{"formula": "amorphous In-Ga oxide (In:Ga = 1:1)", "case": "Ga atom (bonded to 5 O; to 4 O without the defect; 3.68 Å from the defect) at an O vacancy holding one H (charge -1; as H on metal; the missing O was bonded to 3 In and 1 Ga; nearest metals Ga at 1.9 Å, In at 2.4 Å, In at 2.6 Å, In at 2.7 Å and In at 3.1 Å)", "xc": "HSE06 on r2SCAN geometries", "remark": "such values missed their lab check; a learned potential made the glass; it may ionize in a larger cell; metals trap two of the electrons, and in HSE06 such forms are almost never as stable as charge +1; includes a lasting rearrangement of the glass; the sign means little, as η is near 1", "quadrupole coupling C_Q of ⁷¹Ga [MHz]": 18.8}
{"formula": "non-crystalline Ga-Zn oxide of metal composition Ga:Zn = 5:1", "case": "Ga atom (bonded to 4 O; 3.37 Å from the defect) at interstitial H (charge -1; as H on metal; nearest metals Ga at 1.7 Å, Ga at 1.9 Å, Ga at 2.7 Å, Ga at 3.3 Å and Ga at 3.4 Å)", "xc": "LAK on r2SCAN geometries", "remark": "such values missed their lab check; a learned potential made the glass; usually not the lowest form at this charge; the sign means little, as η is near 1", "quadrupole coupling C_Q of ⁷¹Ga [MHz]": 9.4}
{"formula": "non-crystalline Ga-Zn oxide of metal composition Ga:Zn = 1:2", "case": "Ga atom (bonded to 4 O; 3.63 Å from the defect) at interstitial H (charge -1; as H on metal; nearest metals Zn at 1.6 Å, Zn at 1.7 Å, Zn at 2.9 Å, Zn at 3.1 Å and Ga at 3.2 Å)", "xc": "r2SCAN", "remark": "such values missed their lab check; a learned potential made the glass; usually not the lowest form at this charge", "quadrupole coupling C_Q of ⁷¹Ga [MHz]": 5.6, "field-gradient asymmetry η": 0.86}
{"formula": "amorphous In-Ga-Zn-O (In:Ga:Zn = 3:2:1)", "case": "Ga atom (bonded to 5 O at 1.87 to 2.17 Å), quenched, defect-free, sample ID 6", "xc": "HSE06 on r2SCAN geometries", "remark": "such values missed their lab check; a learned potential made the glass; the sign means little, as η is near 1", "quadrupole coupling C_Q of ⁷¹Ga [MHz]": -13.7}
{"formula": "amorphous In-Ga-Zn-O (In:Ga:Zn = 1:4:1)", "case": "Ga atom (bonded to 5 O; 3.65 Å from the defect) at an O vacancy (charge 0; the missing O was bonded to 3 Ga; nearest metals Ga at 1.5 Å, Ga at 1.7 Å, Ga at 2.5 Å, Ga at 3.3 Å and Ga at 3.5 Å)", "xc": "r2SCAN", "remark": "such values missed their lab check; a learned potential made the glass", "quadrupole coupling C_Q of ⁷¹Ga [MHz]": -15.6, "field-gradient asymmetry η": 0.44}
{"formula": "non-crystalline In-Ga oxide of metal composition In:Ga = 1:5", "case": "Ga atom (bonded to 4 O; to 5 O without the defect; 2.65 Å from the defect) at an O vacancy (charge +2; the missing O was bonded to 3 Ga; nearest metals Ga at 2.1 Å, Ga at 2.3 Å, Ga at 2.7 Å, Ga at 2.7 Å and Ga at 3.8 Å)", "xc": "HSE06 on r2SCAN geometries", "remark": "such values missed their lab check; a learned potential made the glass", "quadrupole coupling C_Q of ⁷¹Ga [MHz]": 21.5}
{"formula": "amorphous In-Ga-Zn-O (In:Ga:Zn = 1:2:1)", "case": "Ga atom (bonded to 4 O at 1.81 to 1.90 Å), quenched, defect-free, sample ID 5", "xc": "r2SCAN", "remark": "such values missed their lab check; a learned potential made the glass", "quadrupole coupling C_Q of ⁷¹Ga [MHz]": 24.8, "field-gradient asymmetry η": 0.61}
{"formula": "non-crystalline Ga-Zn oxide of metal composition Ga:Zn = 1:5", "case": "Ga atom (with a share of the trapped electrons; neighbours O at 1.83, 1.85 and 1.99 Å; nearest metal Ga at 2.42 Å; 1.27 Å from the defect) at an O vacancy (charge 0; the missing O was bonded to 2 Ga and 1 Zn; nearest metals Ga at 1.3 Å, Ga at 1.5 Å, Zn at 2.6 Å, Zn at 3.1 Å and Zn at 3.1 Å)", "xc": "LAK on r2SCAN geometries", "remark": "such values missed their lab check; a learned potential made the glass", "quadrupole coupling C_Q of ⁷¹Ga [MHz]": 30.7, "field-gradient asymmetry η": 0.65}